hybrid DFT (HSE06) predicts that the Ag5Se (10-10) surface in P-62m (4.4-Å-thick slab) has a density of states within about 0.2 eV of the Fermi energy of 0.338 states/eV per atom.
DFT (LDA) gives the MgYAu2 (110) surface in P4/mmm (9.6-Å-thick slab) (remark: doubtful) a density of states within about 0.2 eV of the Fermi energy of 0.648 states/eV per atom.
DFT (r2SCAN) gives the (0001) surface of MgAg3In3 in R-3 (11.1 Å film) (remark: doubtful) a density of states within about 0.2 eV of the Fermi energy of 0.352 states/eV per atom.
vdW-DF2 gives a two-dimensional structure of NbCr2Se6 in C2/m (2-layer slab) a density of states within about 0.2 eV of the Fermi energy of 0.416 states/eV per atom, a spin polarisation of the electronic states near the Fermi level of 60.51 % and a largest on-site spin moment of 2.644 Bohr magnetons.
DFT-PBEsol gives the AuAg3 (010) surface in C2/m (4.3-Å-thick slab) a density of states within about 0.2 eV of the Fermi energy of 0.281 states/eV per atom.
hybrid DFT (HSE06) gives the MgSc3In2 (110) surface in P4/mmm (5.0-Å-thick slab) a density of states within about 0.2 eV of the Fermi energy of 0.765 states/eV per atom.
DFT (LDA) gives the ZrSnTe4 (110) surface in Imma (14.0-Å-thick slab) a density of states within about 0.2 eV of the Fermi energy of 0.339 states/eV per atom.
DFT-PBEsol predicts that a (100)-cut slab of CaPtAl (roughly 7 Å in thickness, outermost Al sites occupied by Sn) has a density of states within about 0.2 eV of the Fermi energy of 0.470 states/eV per atom.
DFT-PBEsol gives the Mg2Y6C (110) surface in C2/m (11.4-Å-thick slab) a density of states within about 0.2 eV of the Fermi energy of 1.643 states/eV per atom.
DFT-PBEsol gives the TaNb2W3 (110) surface in P4/mmm (9.1-Å-thick slab) a density of states within about 0.2 eV of the Fermi energy of 0.789 states/eV per atom.
r2SCAN+SOC gives the TaNbW4 (11-20) surface in P-3m1 (9.0-Å-thick slab) a density of states within about 0.2 eV of the Fermi energy of 0.654 states/eV per atom.
hybrid DFT (HSE06) predicts that Sc8Ta in I4/mmm has a density of states within about 0.2 eV of the Fermi energy of 0.859 states/eV per atom.